Computed values

PrZr2F11 (space group Ibam); r2SCAN (remark: 4f levels left out); band gap pressure coefficient 41.2 meV/GPa; calculated derivative of the band gap with respect to ln V -3.52 eV; calculated aV (lowest direct gap) -3.89 eV; K 85.6 GPa
Sc2HfCo intermetallic (space group Cmcm, no. 63); r2SCAN; magnitude of the Hf quadrupole coupling constant 1192 MHz; maximum hafnium nuclear quadrupole resonance (NQR) frequency 248 MHz; EFG Vzz (Co) 8.11 ×10²¹ V/m²; η of the EFG at Co 0.92; magnitude of the Co quadrupole coupling constant 82.4 MHz; maximum cobalt nuclear quadrupole resonance (NQR) frequency 16.0 MHz
Ag3PdSc3O8 (space group C2/m); r2SCAN; CBM effective mass 1.50 m_e
Mg2PtZn6 intermetallic (space group C2/m, no. 12); r2SCAN (remark: elastically unstable); density ρ 7.40 g/cc
cubic perovskite AgMgF3 (space group Pm-3m); r2SCAN; bulk modulus B0 93 GPa
hafnium rhodium silicide HfRhSi (space group Pnma, no. 62); r2SCAN; EFG Vzz (Hf) -9.09 ×10²¹ V/m²; η of the EFG at Hf 0.05; magnitude of the Hf quadrupole coupling constant 741 MHz; maximum hafnium nuclear quadrupole resonance (NQR) frequency 159 MHz; EFG Vzz (Rh) -3.67 ×10²¹ V/m²; η of the EFG at Rh 0.78
As2BiI3Sr6 (space group C2/m, no. 12); r²SCAN+rVV10; volume per atom 37 A^3/atom
MnS2O6F2 (manganese(II) fluorosulfate) (space group P-3, no. 147); r²SCAN+U+rVV10; effective mass of conduction electrons within the a–b plane 0.59 m_e; electron effective mass along [001] 0.63 m_e
actinium magnesium neptunium sulfide Ac2MgNpS6 (space group P21/c, no. 14); r²SCAN+rVV10; Np magnetic moment 2.90 μ_B
GeO2 (germanium dioxide) (space group C2/c, no. 15); r2SCAN; band gap pressure coefficient 64.1 meV/GPa; calculated derivative of the band gap with respect to ln V -1.02 eV; calculated aV (lowest direct gap) -0.86 eV; K 15.9 GPa [measured: GeO2 (amorphous): bulk modulus 23 GPa]
barium zinc antimonide BaZnSb2 (space group Pnma, no. 62); r²SCAN+rVV10; absorptive part of the interband relative permittivity at 3 eV 19; absorptive part of the interband relative permittivity at 5 eV 8.9
Bi2OS2 (space group Ibam, no. 72); r²SCAN+rVV10; average QTAIM charge of Bi 1.59 e; average QTAIM charge of O -1.23 e; average QTAIM charge of S -0.97 e